Calculated properties

Q: What does r2SCAN-D4//ωB97X-D3(BJ) give for the gas-phase dissociative electron attachment e⁻ + ScH2(NH2) → ScH(NH2)⁻ + H (remark: not checked against measurements)?
A: The minimum energy thermochemically required for the reaction at 0 K is 2.38 eV.

Q: What does ωB97M-V//ωB97X-D3(BJ) give for the gas-phase dissociative ionization e⁻ + TaCl5(NHMe2) → TaCl4(NHMe2)⁺ + Cl + 2 e⁻ (remark: not checked against measurements)?
A: The minimum energy thermochemically required for the reaction at 0 K is 10.28 eV.